Computed values

Compound, Space group, Theory, Elastic stiffness coefficient c44 [GPa], ν (Hill average), Longitudinal sound speed in the polycrystalline material [km s⁻¹], Transverse elastic wave velocity in the polycrystal [km s⁻¹], Elastic Debye temperature θD [K]
Ge1 Nb1 Ni1, P4/nmm, PET-OMat-S (machine-learned potential), 80.50, 0.301, 5.883, 3.139, 427.7
Mo4 Re2 Ta1 Ti1, R-3m, PET-MAD-S 1.6 (machine-learned potential), 91.70, 0.305, 4.892, 2.591, 345.2